Q: What does DFT (r2SCAN) give for intermetallic Sc$_3$CoSn$_3$ in C2/m?
A: The DOS at E$_F$ with SOC is 0.63 per eV per atom.

Task: estimate the DFT (r2SCAN) result for MgTiRhPt in F-43m.
Answer: DOS at E$_F$ with SOC 0.77 per eV per atom and E$_{coh}$ (SOC) 5.04 eV per atom

Task: estimate the DFT (r2SCAN) result for intermetallic Ag$_2$In$_8$Sn$_3$ in C2/m.
Answer: DOS at E$_F$ with SOC 0.37 per eV per atom

Q: What does DFT (r2SCAN) give for intermetallic Ir$_5$Pt$_4$ in I4/mmm?
A: The DOS at E$_F$ with SOC is 1.26 per eV per atom and the E$_{coh}$ (SOC) is 5.75 eV per atom.

Q: What does DFT (r2SCAN) give for intermetallic AuInSn in F$\bar{4}$3m?
A: The DOS at E$_F$ with SOC is 0.32 per eV per atom.

Q: What does DFT (r2SCAN) give for the calcium iridium arsenide CaIr$_2$As$_2$ in P4/nmm?
A: The DOS at E$_F$ with SOC is 0.35 per eV per atom.

Task: estimate the DFT (r2SCAN) result for intermetallic TiMnAu$_6$ in C2/m.
Answer: DOS at E$_F$ with SOC 0.43 per eV per atom

Q: What does DFT (r2SCAN) give for intermetallic Y$_4$TlIn$_3$ in P4/mmm?
A: The DOS at E$_F$ with SOC is 0.54 per eV per atom.

Task: estimate the DFT (r2SCAN) result for the ytterbium gallium germanide YbGa$_4$Ge$_2$ in I4cm.
Answer: DOS at E$_F$ with SOC 0.46 per eV per atom

Task: estimate the DFT (r2SCAN) result for intermetallic Hf$_3$Pd$_4$In in P4/mmm.
Answer: DOS at E$_F$ with SOC 0.69 per eV per atom

Task: estimate the DFT (r2SCAN) result for intermetallic Zr$_4$InBi$_2$ in I$\bar{4}$2d.
Answer: DOS at E$_F$ with SOC 0.83 per eV per atom

Q: What does DFT (r2SCAN) give for intermetallic Ta$_4$NbV in C2/m?
A: The DOS at E$_F$ with SOC is 1.10 per eV per atom and the E$_{coh}$ (SOC) is 6.84 eV per atom.